DFT results

compound & space group & system & functional & remark & result \\
\hline
intermetallic Ba$_8$RhAu$_4$ & R$\bar{3}$m & neutral antisite Rh on the Au sublattice (site 1 of 2), 26-atom cell & PBEsol & - & density of states within about 0.4 eV of the Fermi energy 0.736 states/eV per atom \\
intermetallic ZrPd$_2$In & - & (110)-cut slab, about 7 Å thick, with Al for the outermost In & HSE06 & doubtful & density of states within about 0.2 eV of the Fermi energy 0.421 states/eV per atom \\
strontium titanium oxide & P2$_1$/m & (100) facet, 21.5 Å film & SevenNet-l3i5 (machine-learned potential) & - & γ$_{surf}$ 0.82 J/m² \\
intermetallic Pt$_2$Cu & P$\bar{1}$ & neutral vacant Cu site (next to 2 Cu and 10 Pt), 36-atom cell, Pt-rich & SevenNet-l3i5 (machine-learned potential) & - & formation enthalpy 0.75 eV \\